{"compound": "cubic BAs", "system": "substitutional phosphorus on the boron site, neutral", "method": "HSE06 (partly with r²SCAN force constants) + T-matrix and Boltzmann transport", "remark": "the same calculation in r2SCAN missed its lab check; rough, as its electronic state depends on the k-points; the force constants are rough", "defect concentration at which κ_latt(300 K) is 10% below its defect-free value [cm⁻³]": 3.7e+17, "defect concentration at which κ_latt(300 K) is 50% below its defect-free value [cm⁻³]": 3.8e+18}